DFT results

Cr2(PO4)3 [R-3, No. 148]
functional: r2SCAN+U
formation energy: -2.2 eV per atom

ScZnGe [P63/mmc, No. 194]
functional: DFT (r2SCAN)
formation energy: -0.6 eV per atom

Tl2CrSnF6 [Pmmn]
functional: r2SCAN+U
formation energy: -2.3 eV per atom

Tl2AcNp3O12 [C2/m, No. 12]
functional: r2SCAN+U
formation energy: -2.6 eV per atom

Tl2U3NpO12 [R-3m, No. 166]
functional: DFT (r2SCAN)
formation energy: -2.9 eV per atom

Ba4In3Ge [Pmm2, No. 25]
functional: DFT (r2SCAN)
formation energy: -0.6 eV per atom

La4YTe7 [Cm, No. 8]
functional: r2SCAN+rVV10
formation energy: -1.8 eV per atom

Rb2Li2CoO4 [P-1, No. 2]
functional: r2SCAN+U
formation energy: -1.6 eV per atom

Rb3Sm3ZrSe8 [R-3m]
functional: r2SCAN+rVV10
formation energy: -1.9 eV per atom

Rb2CaCuF6 [P4/mmm, No. 123]
functional: DFT (r2SCAN)
formation energy: -3.0 eV per atom

Ni3Ru2Pt4 [C2/m, No. 12]
functional: DFT (r2SCAN)
formation energy: 0.0 eV per atom

Au5Zn5Al [P-1]
functional: DFT (r2SCAN)
formation energy: -0.2 eV per atom

Zr5SnSi2 [I4/mcm, No. 140]
functional: DFT (r2SCAN)
formation energy: -0.8 eV per atom

CrAu8 [I4/mmm, No. 139]
functional: DFT (r2SCAN)
formation energy: 0.0 eV per atom

CuPdSnS4 [Imma]
functional: DFT (r2SCAN)
formation energy: -0.4 eV per atom

Cs2LiAsI6 [Fm-3m, No. 225]
functional: r2SCAN+rVV10
formation energy: -1.1 eV per atom